Calculations on gaseous HfF4(NH3) with PBE0-D3(BJ) yield a Hf-F distance (centre to ligand) of 1.911 Å, a Hf-N distance (centre to ligand) of 2.424 Å, an intrinsic atomic orbital charge on the central Hf of 1.91 e and a Bader charge on the central Hf of 2.82 e.
Calculations on gaseous HfF2(NH2) (name: amidodifluorohafnium) with ωB97X-D3(BJ) yield a Hf-F distance (center to ligand) of 1.920 Å, a Hf-N distance of 2.023 Å, a F-Hf-F angle of 125 degrees, a smallest F-Hf-N angle of 117 degrees and a largest F-Hf-N angle of 118 degrees.
Calculations on an intermediate in the gas-phase ligand-exchange reaction HfF4 + AlCl3 → HfClF3 + AlCl2F (singlet, with both the old and the new bonds) with ωB97X-D3(BJ) yield a Hf-F distance (bond that the reaction breaks) of 2.16 Å, a Hf-F Mayer bond order (bond that the reaction breaks) of 0.39, a Al-Cl distance (bond that the reaction breaks) of 2.26 Å, a Al-Cl Mayer bond order (bond that the reaction breaks) of 0.69, a Hf-Cl distance (bond that the reaction forms) of 2.55 Å and a Hf-Cl Mayer bond order (bond that the reaction forms) of 0.57.
Calculations on gaseous HfFCl⁺ (doublet, cation of: chlorofluorohafnium) with ωB97X-D3(BJ) yield a Hf-F distance of 1.835 Å, a Hf-Cl distance of 2.236 Å and a Cl-Hf-F angle of 110 degrees.
With ωB97X-D3(BJ), we obtain for gaseous HfF2(NMe2)2 (name: bis(dimethylamido)difluorohafnium) a Hf-F distance (center to ligand) of 1.940 Å, a shortest Hf-N distance (center to ligand) of 2.015 Å, a longest Hf-N distance (center to ligand) of 2.021 Å, a F-Hf-F angle of 112 degrees, a smallest F-Hf-N angle of 108 degrees and a largest F-Hf-N angle of 111 degrees.
With ωB97X-D3(BJ), we obtain for gaseous HfF(NMe2)2⁺ (singlet, cation of: bis(dimethylamido)fluorohafnium) a Hf-F distance of 1.899 Å, a Hf-N distance (center to ligand) of 1.967 Å, a F-Hf-N angle of 115 degrees and a N-Hf-N angle of 116 degrees.
With ωB97X-D3(BJ), we obtain for HfF4 + Al(CH3)2Cl → HfClF3 + Al(CH3)2F (gas-phase ligand exchange) a Hf-F distance (reacting bond in the first reactant) of 1.90 Å, a Hf-F Mayer bond order (reacting bond in the first reactant) of 0.98, a Hirshfeld charge on the Hf in the first reactant of 1.07 e, a Al-Cl distance (reacting bond in the second reactant) of 2.11 Å, a Al-Cl Mayer bond order (reacting bond in the second reactant) of 1.14 and a Hirshfeld charge on the Al in the second reactant of 0.58 e.
With ωB97X-D3(BJ), we obtain for gaseous HfF(NMe2) (name: (dimethylamido)fluorohafnium) a Hf-F distance of 1.900 Å, a Hf-N distance of 1.984 Å and a F-Hf-N angle of 125 degrees.
Calculations on gaseous HfFCl2⁻ (singlet, anion of: dichlorofluorohafnium) with ωB97X-D3(BJ) yield a Hf-F distance of 1.922 Å, a Hf-Cl distance (center to ligand) of 2.396 Å, a Cl-Hf-Cl angle of 134 degrees and a Cl-Hf-F angle of 113 degrees.
Calculations on the transition state of the gas-phase abstraction HfF4 + SiH3 → HfF3 + SiH3F (doublet path) with ωB97X-D3(BJ) yield a Hf-F distance (breaking bond) of 2.15 Å, a Hf-F Mayer bond order (breaking bond) of 0.41, a Si-F distance (forming bond) of 1.84 Å and a Si-F Mayer bond order (forming bond) of 0.57.
With ωB97X-D3(BJ), we obtain for HfF4 + AlI3 → HfF3I + AlFI2 (gas-phase ligand exchange) a Hf-F distance (reacting bond in the first reactant) of 1.90 Å, a Hf-F Mayer bond order (reacting bond in the first reactant) of 0.98, a Hirshfeld charge on the Hf in the first reactant of 1.07 e, a Al-I distance (reacting bond in the second reactant) of 2.43 Å, a Al-I Mayer bond order (reacting bond in the second reactant) of 1.29 and a Hirshfeld charge on the Al in the second reactant of 0.35 e.
Calculations on an intermediate local minimum on the PES of the gas-phase insertion HfF4 + SiCl2 → Hf(SiCl2F)F3 (singlet, with both the old and the new bonds) with ωB97X-D3(BJ) yield a Hf-F distance (bond that the reaction breaks) of 2.28 Å, a Hf-F Mayer bond order (bond that the reaction breaks) of 0.27, a Hf-Si distance (bond that the reaction forms) of 3.13 Å, a Hf-Si Mayer bond order (bond that the reaction forms) of 0.03, a Si-F distance (bond that the reaction forms) of 1.74 Å and a Si-F Mayer bond order (bond that the reaction forms) of 0.78.